DFT results

calcium-doped Hf0.5Zr0.5O2, antipolar orthorhombic phase (Pbca), 6.25% of cation sites doped, 3.12% of oxygen sites vacant as compensation, in-plane cell vectors of the polar phase's (001) plane scaled by -2% biaxial strain, own orientation of lowest energy, one special quasi-random Hf15Zr15Ca2O62 cell by r²SCAN+rVV10 => Ca effective coordination number 5.8, average length of bonds to Ca 2.313 angstrom, Hf effective coordination number 6.6, average length of bonds to Hf 2.122 angstrom, Zr effective coordination number 6.6, average length of bonds to Zr 2.144 angstrom
HfO2 in the antipolar Pbca structure, dual-substituted on the cation sublattice with 6.25% Ca and 6.25% W, no applied stress, one SQS realization with cell contents Hf28Ca2W2O64 by r²SCAN+rVV10 => Ca effective coordination number 6.8, average length of bonds to Ca 2.295 angstrom, Hf effective coordination number 6.7, average length of bonds to Hf 2.130 angstrom, W effective coordination number 6.6, average length of bonds to W 1.983 angstrom
perovskite-type CaTiO3 in which bismuth replaces 2 of the calcium atoms and scandium replaces 2 of the titanium atoms in 8 formula units, SQS, no configurational averaging, zero stress, space group: P1 by r²SCAN+rVV10 (remark: not checked against measurements) => effective coordination number (ECoN) of Ca 7.1, maximum Ca displacement from the ideal position 0.30 angstrom, mean Ti–X distance (X = bonded atom) 1.952 angstrom, minimum bond length around Ti 1.874 angstrom, effective coordination number (ECoN) of Ti 5.7, maximum Ti displacement from the ideal position 0.17 angstrom